{"formula": "KCu₂(SO₄)₂(OH)₂", "sg": "C2/m", "xc": "DFT-r2SCAN", "mass per unit volume [g/cm³]": 3.36, "atomization energy per atom [eV atom⁻¹]": 4.10}
{"formula": "Li3AlF6", "sg": "R-3", "xc": "DFT-r2SCAN", "mass per unit volume [g/cm³]": 2.84, "atomization energy per atom [eV atom⁻¹]": 4.81}
{"formula": "AgGaTe₂", "sg": "P4₁2₁2", "xc": "DFT-r2SCAN", "mass per unit volume [g/cm³]": 5.55, "atomization energy per atom [eV atom⁻¹]": 2.84, "measured": "AgGaTe2 (I-42d): cohesive energy = 2.81 eV per atom (heat of atomization); AgGaTe2 (chalcopyrite, I-42d): density = 6.08 g/cm³ (298 K)"}
{"formula": "TiCoGe", "sg": "P6̄2m", "xc": "DFT-r2SCAN", "mass per unit volume [g/cm³]": 7.27, "energy relative to the most stable decomposition products [meV/atom]": -16, "atomization energy per atom [eV atom⁻¹]": 5.00, "density of states at the Fermi level [per eV per atom]": 0.29}
{"formula": "BaNb₂O₆", "sg": "Amm2", "xc": "DFT-r2SCAN", "mass per unit volume [g/cm³]": 5.38, "energy relative to the most stable decomposition products [meV/atom]": 63, "atomization energy per atom [eV atom⁻¹]": 6.61, "measured": "BaNb2O6 (orthorhombic): density = 5.44 g/cm³ (298 K)"}
{"formula": "RuSeS", "sg": "Pmn2₁", "xc": "DFT-r2SCAN", "mass per unit volume [g/cm³]": 6.96, "energy relative to the most stable decomposition products [meV/atom]": 44, "atomization energy per atom [eV atom⁻¹]": 4.50}
{"formula": "Ti2Si2O7", "sg": "C2/m", "case": "no spin", "xc": "DFT-r2SCAN", "mass per unit volume [g/cm³]": 3.64, "atomization energy per atom [eV atom⁻¹]": 6.52}
{"formula": "LaMgCuAg", "sg": "F4̄3m", "xc": "DFT-r2SCAN", "mass per unit volume [g/cm³]": 6.29, "energy relative to the most stable decomposition products [meV/atom]": 71, "atomization energy per atom [eV atom⁻¹]": 3.26, "density of states at the Fermi level [per eV per atom]": 1.07}
{"formula": "GdScCl6", "sg": "R-3", "xc": "DFT-r2SCAN", "mass per unit volume [g/cm³]": 3.21, "energy relative to the most stable decomposition products [meV/atom]": 42, "atomization energy per atom [eV atom⁻¹]": 4.46}
{"formula": "AgVCl₆", "sg": "C2/c", "xc": "r²SCAN+rVV10", "mass per unit volume [g/cm³]": 3.19, "energy relative to the most stable decomposition products [meV/atom]": 19, "atomization energy per atom [eV atom⁻¹]": 3.11}
{"formula": "hilgardite-1A (Ca2B5O9Cl·H2O)", "sg": "P1", "xc": "DFT-r2SCAN", "mass per unit volume [g/cm³]": 2.68, "energy relative to the most stable decomposition products [meV/atom]": -3, "atomization energy per atom [eV atom⁻¹]": 6.05, "measured": "density = 2.71 g/cm³ (hilgardite, triclinic, single crystal)"}
{"formula": "CrBeB4", "sg": "F-43m", "xc": "DFT-PBE", "mass per unit volume [g/cm³]": 4.36, "atomization energy per atom [eV atom⁻¹]": 5.44}
{"formula": "KPd₃Si", "sg": "Pm3̄m", "xc": "DFT-PBE", "mass per unit volume [g/cm³]": 6.22, "energy relative to the most stable decomposition products [meV/atom]": 314, "atomization energy per atom [eV atom⁻¹]": 3.48, "density of states at the Fermi level [per eV per atom]": 0.98}
{"formula": "Ca6WMoO12", "sg": "P-1", "xc": "DFT-r2SCAN", "mass per unit volume [g/cm³]": 4.62, "energy relative to the most stable decomposition products [meV/atom]": 8, "atomization energy per atom [eV atom⁻¹]": 6.01}
{"formula": "TmAu", "sg": "Cmcm", "xc": "DFT-PBEsol", "mass per unit volume [g/cm³]": 13.82, "density of states at the Fermi level [per eV per atom]": 0.67}
{"formula": "NaW2O6", "sg": "Fm-3m", "xc": "DFT-r2SCAN", "mass per unit volume [g/cm³]": 7.18, "energy relative to the most stable decomposition products [meV/atom]": 1, "atomization energy per atom [eV atom⁻¹]": 6.12, "density of states at the Fermi level [per eV per atom]": 0.15}